Calculated properties

Calculations on PbZrO4 (P2/c) with r²SCAN yield a calculated density of 7.62 g/cm^3, a ΔE vs. competing phases of 35 meV per atom and an E_coh per atom of 5.60 eV/atom.
With r²SCAN, we obtain for AcAs (Fm3̄m) a calculated density of 7.50 g/cm^3, a ΔE vs. competing phases of -452 meV per atom and an E_coh per atom of 4.98 eV/atom.
Calculations on Ba₂VO₄ (P2₁/c) with r2SCAN+U yield a calculated density of 5.33 g/cm^3 and a ΔE vs. competing phases of -8 meV per atom.
In the lab, BaSO4 (Pnma) shows a cohesive energy of 2929 kJ/mol, or 5.06 eV per atom (298 K, standard enthalpy of atomisation). In the lab, BaSO4 (rhombic, Pnma) shows a density of 4.5 g/cm³. Calculations on barium sulfate (I4₁/amd) with r²SCAN yield a calculated density of 4.48 g/cm^3, a ΔE vs. competing phases of 38 meV per atom and an E_coh per atom of 5.14 eV/atom.